Simulation summary

At the PBEsol+D3(BJ) level, In2S2Te (space group No. 71) shows a computed E_gap of 0.00 eV. According to M06-SX, YScO4 (space group No. 8) (at 6 GPa) has a computed E_gap of 5.97 eV. According to SCAN+rVV10, ordered InSbSe0.5S0.5Te2 (space group No. 8) has a computed E_gap of 0.17 eV. At the DFT (PBEsol) level, Sc2AlN (space group No. 194) shows a computed E_gap of 0.00 eV. According to HSE06 hybrid DFT, BaMg2SeS2 (space group No. 71) has a computed E_gap of 2.74 eV. At the HSE06 hybrid DFT level, VCr7 (space group No. 200) shows a computed E_gap of 0.00 eV. At the HSE06 hybrid DFT level, Ag3AlGa2O6 (space group C2/m) (-1% uniaxial strain along [001]) shows a computed E_gap of 2.37 eV. At the MGGAC level, SnSi2 (space group No. 141) (+1.6% biaxial strain in the (110) plane, other dimensions held) shows a computed E_gap of 0.69 eV. According to DFT (PBEsol), InGa2AlSb4 (space group I-4) has a computed E_gap of 0.25 eV. At the DFT-LDA level, wurtzite BeO (space group No. 186) (+3.6% uniaxial strain along [1-100], other dimensions held) shows a computed E_gap of 7.15 eV. As measured, unstrained BeO (P63mc) has a band gap of 10.6 eV. At the HSE06 hybrid DFT level, GaBiTe2 (space group No. 12) shows a computed E_gap of 0.47 eV. At the HSE06 hybrid DFT level, TaPd3 (space group P63/mmc) shows a computed E_gap of 0.00 eV. According to DFT (PBEsol), PdPtAl4 (space group No. 123) has a computed E_gap of 0.00 eV. At the DFT-LDA level, BeS (space group No. 136) (+4.5% biaxial strain in the (001) plane) shows a computed E_gap of 3.18 eV. When unstrained BeS (F-43m) is measured, the band gap is 5.5 eV. At the DFT-LDA level, AsSeBr (space group No. 156) (on the lattice of AsSeCl) shows a computed E_gap of 0.89 eV. According to r2SCAN meta-GGA, Ag2CuAsO4 (space group P1) has a computed E_gap of 0.33 eV.